Computed values

| formula | space group | case | method | result |
|---|---|---|---|---|
| trigonal Ti2CoPd2Si4 | No. 164 | on the lattice of Ti2CoNi2Si4 | r²SCAN | mean nearest-neighbour (NN) spacing 2.325 Å; average distance from the Pd site to its 8 nearest neighbors 2.414 Å |
| monoclinic Na4GaBr5 | No. 12 | on the lattice of Na4GaI5 | HSE06 | mean nearest-neighbour (NN) spacing 3.185 Å; average distance from the Br site to its 6 nearest neighbors 3.263 Å |
| tetragonal LiAgCrO4 | No. 82 | on the lattice of LiAgMoO4 | PBEsol | mean nearest-neighbour (NN) spacing 1.806 Å; average distance from the Cr site to its 4 nearest neighbors 1.662 Å |
| orthorhombic Al4NP2Sb | No. 25 | on the lattice of Ga4NP2Sb | r²SCAN | mean nearest-neighbour (NN) spacing 2.280 Å; mean distance between the Al site and its first-shell neighbors 2.314 Å |
| rhombohedral Ca4Ni4Si3Ge | No. 146 | on the lattice of Ca4Pt4Si3Ge | r²SCAN | mean nearest-neighbour (NN) spacing 2.514 Å; average distance from the Ni site to its 3 nearest neighbors 2.290 Å |
| orthorhombic WTi3O8 | No. 71 | +2.4% biaxial strain in the (001) plane, other dimensions held | r²SCAN | mean nearest-neighbour (NN) spacing 1.989 Å; minimum first-shell distance around W 2.007 Å; longest W bond length in the first coordination shell 2.008 Å |
| monoclinic Hf4Pt2In5 | No. 10 | -2.25% biaxial strain in the (001) plane, other dimensions held | r²SCAN | mean nearest-neighbour (NN) spacing 2.775 Å; minimum first-shell distance around In 2.799 Å; longest In bond length in the first coordination shell 3.450 Å |
| Zr8V | I4/mmm | +3% biaxial strain in the (001) plane, other dimensions held | r²SCAN | mean nearest-neighbour (NN) spacing 3.028 Å; minimum first-shell distance around Zr 2.937 Å; longest Zr bond length in the first coordination shell 3.554 Å |
| NbW2Mo8 | C2/m | +2.4% biaxial strain in the (001) plane, other dimensions held | r²SCAN | mean nearest-neighbour (NN) spacing 2.733 Å; minimum first-shell distance around Nb 2.755 Å; longest Nb bond length in the first coordination shell 2.830 Å |
| monoclinic Mn3FeB3C | No. 6 | +2.4% biaxial strain in the (001) plane, other dimensions held | PBEsol | mean nearest-neighbour (NN) spacing 1.951 Å; minimum first-shell distance around B 1.749 Å; longest B bond length in the first coordination shell 1.797 Å |
| rhombohedral Mg3Hg4Se2Te5 | No. 160 | on the lattice of Cd3Hg4Se2Te5 | r²SCAN | mean nearest-neighbour (NN) spacing 2.766 Å; average distance from the Mg site to its 4 nearest neighbors 2.748 Å |
| Cd5Zn2S6Se | R3m | -3% uniaxial strain along [0001], other dimensions held | r²SCAN | mean nearest-neighbour (NN) spacing 2.437 Å; minimum first-shell distance around Zn 2.296 Å; longest Zn bond length in the first coordination shell 2.464 Å |
| Ir4Au5 | I4/mmm | on the lattice of Ir4Pd5 | r²SCAN | mean nearest-neighbour (NN) spacing 2.661 Å; average distance from the Au site to its 10 nearest neighbors 2.726 Å |
| monoclinic MoPt2S6 | No. 12 | on the lattice of MoPt2Se6 | r2SCAN+rVV10 | mean nearest-neighbour (NN) spacing 2.436 Å; average distance from the S site to its 3 nearest neighbors 2.457 Å |
| orthorhombic YAuOS | No. 67 | on the lattice of LaAuOS | PBEsol | mean nearest-neighbour (NN) spacing 2.335 Å; average distance from the Y site to its 4 nearest neighbors 2.291 Å |
| tetragonal Nb4O5 | No. 137 | -2.4% biaxial strain in the (110) plane, other dimensions held | r²SCAN | mean nearest-neighbour (NN) spacing 2.062 Å; minimum first-shell distance around O 2.047 Å; longest O bond length in the first coordination shell 2.167 Å |
| tetragonal TaMoCo5Pt | No. 123 | on the lattice of TaMoCo5Ni | r²SCAN | mean nearest-neighbour (NN) spacing 2.491 Å; average distance from the Pt site to its 12 nearest neighbors 2.579 Å |
| orthorhombic Fe8Co3Pt2Ni3 | No. 38 | +1.6% biaxial strain in the (100) plane, other dimensions held | PBEsol | mean nearest-neighbour (NN) spacing 2.521 Å; minimum first-shell distance around Co 2.467 Å; longest Co bond length in the first coordination shell 2.606 Å |
| La2AgGa | Fm-3m | on the lattice of La2AgSi | r²SCAN | mean nearest-neighbour (NN) spacing 3.260 Å; average distance from the Ga site to its 8 nearest neighbors 3.260 Å |
| tetragonal MnAlSn | No. 129 | spins 90° spiral | PBEsol | mean nearest-neighbour (NN) spacing 2.619 Å |
| tetragonal NpRh2Ge2 | No. 139 | +4.5% uniaxial strain along [001], other dimensions held | PBEsol | mean nearest-neighbour (NN) spacing 2.595 Å; minimum first-shell distance around Rh 2.455 Å; longest Rh bond length in the first coordination shell 2.455 Å |
| monoclinic LiBi4Nb3O14 | No. 15 | +4.5% shear strain between [001] and [010] | HSE06 | mean nearest-neighbour (NN) spacing 1.974 Å; minimum first-shell distance around Nb 1.849 Å; longest Nb bond length in the first coordination shell 2.236 Å |
| Cd4SnSTe4 | R-3m | on the lattice of Pb4SnSTe4 | r²SCAN | mean nearest-neighbour (NN) spacing 3.149 Å; average distance from the Cd site to its 6 nearest neighbors 3.175 Å |
| Sc2GeS4 | Fd-3m | on the lattice of Sc2GeSe4 | r²SCAN | mean nearest-neighbour (NN) spacing 2.690 Å; average distance from the S site to its 4 nearest neighbors 2.692 Å |
| C14H12N2O4 | P-1 | at 1.5 GPa | r2SCAN+D3(BJ) | mean nearest-neighbour (NN) spacing 1.134 Å; minimum first-shell distance around H 1.077 Å |
| orthorhombic EuNi | No. 63 | on the lattice of EuPd | PBEsol | mean nearest-neighbour (NN) spacing 2.642 Å; average distance from the Ni site to its 9 nearest neighbors 2.927 Å |
| orthorhombic VMoB | No. 63 | on the lattice of TaMoB | r²SCAN | mean nearest-neighbour (NN) spacing 2.234 Å; average distance from the V site to its 6 nearest neighbors 2.378 Å |
| hexagonal ZrRuSi | No. 189 | +2.4% shear strain between [1-100] and [0001] | r²SCAN | mean nearest-neighbour (NN) spacing 2.565 Å; minimum first-shell distance around Zr 2.701 Å; longest Zr bond length in the first coordination shell 3.080 Å |
| trigonal Sc2O2Se | No. 164 | on the lattice of Tm2O2Se | PBEsol | mean nearest-neighbour (NN) spacing 2.308 Å; average distance from the Sc site to its 4 nearest neighbors 2.197 Å |
| orthorhombic FeGaIn | No. 47 | on the lattice of FeGaAl | PBEsol | mean nearest-neighbour (NN) spacing 2.424 Å; average distance from the In site to its 10 nearest neighbors 2.655 Å |
| Cd3MgS2Te2 | Pmm2 | +1.6% biaxial strain in the (100) plane, other dimensions held | r²SCAN | mean nearest-neighbour (NN) spacing 2.668 Å; minimum first-shell distance around Mg 2.534 Å; longest Mg bond length in the first coordination shell 2.792 Å |
| orthorhombic Hg4ZnSe4Te | No. 44 | +2% biaxial strain in the (001) plane, other dimensions held | r²SCAN | mean nearest-neighbour (NN) spacing 2.679 Å; minimum first-shell distance around Hg 2.712 Å; longest Hg bond length in the first coordination shell 2.842 Å |